First-principles data

Formula  Space group  Case  Method  Remark  Result
the reaction cyclo[C(CHCH)CHCHCHCH]* → cyclo[C(CHCH)CCHCHCH]* + H* on Rh(211)  -  -  rev-vdW-DF2  -  d_TS(C-H), breaking bond 1.58 Å; magnitude of the TS imaginary frequency with the slab atoms held fixed 792 cm^-1; Bader charge on the adsorbate in the transition state (net) -0.58 e; ZPE difference between transition state and initial state -0.19 eV
HfF4(100)  -  reaction HfCl3* + F* → Hf vacancy + HfFCl3(g) at a top Hf atom (originally bonded to 6 F), surface area of 1.52 nm² per cell  rev-vdW-DF2//r²SCAN+rVV10  not checked against measurements; a state may be metastable  energy to desorb the etch product 2.08 eV
clean Si(001)-(2×1) surface  -  band of the symmetric C-H stretch of CH3 bonded to Si (one mode per cell) at the reacting site after the step SiH3CH3(g) → SiH2CH3* + H* (at the two atoms of one dimer (bare Si and bare Ge)), in-plane cell area of 2.4 nm²  rev-vdW-DF2  the product may have lower forms  mean bond distance of the stretching bonds 1.103 Å
Cs7O  P-6m2  r2SCAN structure  r²SCAN + Boltzmann transport with a constant mean free path  this method missed its lab check  apparent carrier concentration from the magnitude of the mean Hall coefficient at 295 K 0.433 ×10²² cm⁻³; Hall mobility at 295 K divided by the mean free path in nm 2.12 cm²/(V s)
gaseous Si(nBu)F3  -  name: butyltrifluorosilane  r²SCAN-D4//ωB97X-D3(BJ)  not checked against measurements  IP_vert 10.76 eV; adiabatic ionization potential 9.85 eV
non-crystalline Ga2O3  -  Ga atom (bonded to 5 O; 3.71 Å from the defect) at interstitial H (charge -1; as H on metal; nearest metals Ga at 1.5 Å, Ga at 3.0 Å, Ga at 3.1 Å, Ga at 3.1 Å and Ga at 3.2 Å)  LAK on r²SCAN geometries  such values missed their lab check; a learned potential made the glass; usually not the lowest form at this charge  ⁷¹Ga NMR quadrupolar coupling parameter C_Q 13.9 MHz
hydroxylated α-Al2O3(0001) (15.3 bridging OH/nm²)  -  band of the O-H stretch of OH bonded to two Al (one mode per cell) at the reacting site after the step O-H* + MoOCl4 → O-MoOCl3* + HCl, in-plane cell area of 1.4 nm²  r²SCAN+rVV10  such values missed their lab check in r2SCAN+rVV10; the product may have lower forms  ω_harm 3832 cm^-1; Morse estimate of the anharmonic vibrational wave number 3644 cm^-1; harmonic vibrational frequency upon H-to-D isotopic substitution 2789 cm^-1
I⁻ formation via the gas-phase ion-pair process PI + e → I⁻ + P⁺ + e  -  -  r²SCAN-D4//ωB97X-D3(BJ)  not checked against measurements  0 K thermochemical limit for the reaction 9.95 eV